monoclinic HfO2 (space group P2_1/c, monoclinic), lutetium-for-hafnium substitution paired with a carbon-for-oxygen substitution (Lu_Hf–C_O), charge 0, spin 1/2, on the O site with 3 Hf at a mean 2.08 Å, about C1 symmetry, nucleus: O with 1 C at 1.47 Å and 3 Hf at 2.21 to 2.22 Å, 1.47 Å from the atom with the most spin / r²SCAN on HSE06 geometries (remark: in a test radical the isotropic part was over 25% off the all-electron value) / ¹⁷O Fermi contact term: -20.6 MHz / axial component of the ¹⁷O hyperfine tensor, (A∥ − A_iso)/2: -10.6 MHz
α-Al2O3, zirconium-for-aluminum substitution paired with a silicon-for-aluminum substitution (Zr_Al–Si_Al), charge -1, spin 1/2, about C1 symmetry, nucleus: O with 1 Si at 1.75 Å and 3 Al at 1.87 to 2.13 Å, 3.58 Å from the atom with the most spin / r²SCAN on HSE06 geometries (remark: this charge is never the stable one; in a test radical the isotropic part was over 25% off the all-electron value) / ¹⁷O Fermi contact term: -12.7 MHz / axial component of the ¹⁷O hyperfine tensor, (A∥ − A_iso)/2: -1.17 MHz
monoclinic ZrO2, tantalum-for-zirconium substitution paired with a nitrogen-for-oxygen substitution (Ta_Zr–N_O), charge +1, spin 1/2, on the O site with 3 Zr at a mean 2.09 Å, about C1 symmetry, nucleus: O with 3 Zr at 2.03 to 2.18 Å, 2.81 Å from the atom with the most spin / HSE06 (remark: this charge is never the stable one) / ¹⁷O Fermi contact term: -9.13 MHz / axial component of the ¹⁷O hyperfine tensor, (A∥ − A_iso)/2: -4.85 MHz / e²qQ/h for ¹⁷O: -0.79 MHz / nuclear quadrupole coupling asymmetry η: 0.88 / N↑ − N↓ in the atom's Voronoi cell: 0.028 electrons / s-projected spin magnetization within the atom's PAW sphere: 0.001 electrons